Ti solute atom in the Σ9 (221)/[11̄0] symmetric tilt GB of face-centred cubic Rh (solute on the Rh site 1.7 Å away from the interface plane, boundary area of 0.87 nm² per solute atom) was studied in DFT-r2SCAN (remark: this method missed its lab check), where its solute segregation energy, referenced to a substitutional site in bulk Rh (negative values favour segregation) equals 0.16 eV.